DFT results

compound & symmetry & case & theory & remark & formation energy [eV] \\
\hline
Ta$_{2}$V$_{2}$CN$_{3}$ & P3m1 & neutral interstitial C, 32-atom cell, from the pure elements & PET-OMat-S (machine-learned potential) & - & 1.43 \\
Sc$_{10}$Ge$_{4}$N$_{3}$ & I4/mmm & neutral N monovacancy (site 2 of 2), 34-atom cell, from the pure elements & HSE & doubtful: it includes the strain energy of another functional's geometry & 4.39 \\
magnesium indium chloride MgInCl$_{3}$ & Pm$\bar{3}$m & neutral Mg-on-In antisite, 40-atom cell, from the pure elements & GGA-PBEsol & doubtful: the cell's symmetry or starting geometry may have kept it from a lower structure & 0.70 \\
Hf2TiSe4Te2 & - & neutral Hf vacancy (next to 3 Se and 3 Te) in a sheet, 27-atom cell, from the pure elements & GGA-PBEsol & - & 4.82 \\
intermetallic Sr$_{3}$Ag$_{8}$In$_{3}$ & C2/m & neutral Ag monovacancy (6-fold site), 28-atom cell, from the pure elements & r²SCAN+D3(BJ)-ATM & doubtful: it includes the strain energy of another functional's geometry & 0.53 \\
Y4BiAs2Se & P2/m & neutral As vacancy (site 2 of 2), 32-atom cell, from the pure elements & DFT-LDA & doubtful: it includes the strain energy of another functional's geometry & 4.26 \\
cadmium zinc selenide Cd$_{5}$Zn$_{3}$Se$_{8}$ & P3m1 & neutral Se monovacancy (site 4 of 8), 48-atom cell, from the pure elements & MACE-MPA-0 (machine-learned potential) & - & 2.58 \\
intermetallic Zr$_{6}$FeAl$_{2}$ & P$\bar{6}$2m & neutral Fe-on-Al antisite, 27-atom cell, from the pure elements & HSE & doubtful: it includes the strain energy of another functional's geometry & 2.92 \\